Zn6S5Se in P1, neutral native sulfur interstitial (S_i), 36-atom cell, from the pure elements | DFT (PBEsol) | E_f 2.10 eV
Ba2Ti2O5 in P4/mmm, neutral vacancy on the barium sublattice (V_Ba) (8-fold site), 36-atom cell, from the pure elements | DFT (PBEsol) | E_f 3.53 eV
ordered In0.2Ga0.4Al0.4N in Imm2, neutral oxygen in an interstitial position (O_i), 30-atom cell, from the pure elements | r²SCAN+rVV10 | E_f 1.15 eV
TaRuP in Pnma, neutral antisite ruthenium on the tantalum sublattice (Ru_Ta), 24-atom cell, from the pure elements | TM (remark: doubtful: it includes the strain energy of another functional's geometry) | E_f 1.38 eV